Computed values

Compound; Symmetry; Case; Functional; Remark; Highest optical phonon frequency at Γ [1/cm]
MnPt5Sb; P4/mmm; -; DFT-r2SCAN; without LO-TO splitting; 203
MgLu2O4; Cmce; -; SevenNet-l3i5 (machine-learned potential); without LO-TO splitting; 657
HfZrO4; I41/a; +1% biaxial strain parallel to (001), zero out-of-plane strain; DFT-PBEsol; without LO-TO splitting; 684
RuTeSe; P2/m; -; PET-OMat-S (machine-learned potential); without LO-TO splitting; 251
Li4Si2S5O; Cm; -; DFT-PBEsol; without LO-TO splitting; 606
Mg2Cd2HgTe5; Cm; -; PET-MAD-S 1.6 (machine-learned potential); without LO-TO splitting; 263
Na2LiAsSe4; I-4; -; PET-OMat-S (machine-learned potential); without LO-TO splitting; 363
LiCuHgSiS4; I-4; -; DFT (LDA); without LO-TO splitting; 531
CdBe2S2Se; R3m; -; DFT-r2SCAN; without LO-TO splitting; 603
CuBiO2; P63/mmc; -; DFT-PBEsol; without LO-TO splitting; 690
Pd5Hg; P4/mmm; -; PET-OMAD-S (machine-learned potential); without LO-TO splitting; 218
RhMn3Ag2; Amm2; -; PET-OMat-S (machine-learned potential); "not the ground state; without LO-TO splitting"; 210
Ru2Co2Ag; I4mm; -; DFT-PBEsol; without LO-TO splitting; 278
K2Na3Br5; C2/m; -; PET-MAD-S 1.6+D3(BJ) (machine-learned potential); without LO-TO splitting; 209
Sc3Ir2Cd3; P-62m; -; DFT-HSE06; without LO-TO splitting; 275
MgMn2Pt9; P4/mmm; -; SevenNet-l3i5 (machine-learned potential); without LO-TO splitting; 259
BaAgCl6; C2/m; -; PET-MAD-S 1.6 (machine-learned potential); without LO-TO splitting; 268
Cd3Hg2S4Te; Imm2; -; Stillinger-Weber (force field); without LO-TO splitting; 374
Li2SnGeS4; Cm; -; PET-OMat-S (machine-learned potential); without LO-TO splitting; 366
W2RuB2; P4/mbm; -; SevenNet-0 (machine-learned potential); without LO-TO splitting; 517
Pt3IrGe4; C2/m; -; MACE-MPA-0 (machine-learned potential); without LO-TO splitting; 235
Ge3Se2Te; P2/m; -; PET-OMAD-S (machine-learned potential); without LO-TO splitting; 184
Al2PAs; P-4m2; -; DFT-PBEsol; without LO-TO splitting; 437
Ag3Cu4; I4/mmm; -; EAM (force field); "doubtful: it relaxed to a cell whose proportions differ from the given one's by over 8%; without LO-TO splitting"; 243